interstitial H in amorphous In-Al oxide (In:Al = 2:1), charge +1, as a hydroxyl whose O is bonded to In at 2.16 Å, In at 2.22 Å, In at 2.37 Å, with the next O 1.75 Å from H / r²SCAN (remark: a learned potential made the glass; this method's wavenumbers just missed their lab check) / harmonic O-H stretch wavenumber 3328 cm-1 / O-H bond length 0.983 Å / Bader charge of H 0.62 e
H interstitial in an amorphous In-Ti mixed oxide (In:Ti = 5:1 by moles of metal), charge -1, as a hydroxyl whose O is bonded to Ti at 2.23 Å, In at 2.28 Å, In at 2.34 Å, with the next O 1.76 Å from H / r²SCAN (remark: a learned potential made the glass; this method's wavenumbers just missed their lab check) / harmonic O-H stretch wavenumber 3378 cm-1 / O-H bond length 0.981 Å / Bader charge of H 0.60 e
hydrogen interstitial (H_i) in a-In-Sn-Zn-O with In:Sn:Zn = 4:1:1, charge -1, as a hydroxyl whose O is bonded to Sn at 2.09 Å, In at 2.27 Å, with the next O 2.06 Å from H / r²SCAN (remark: a learned potential made the glass; this method's wavenumbers just missed their lab check) / harmonic O-H stretch wavenumber 3494 cm-1 / O-H bond length 0.979 Å / Bader charge of H 0.61 e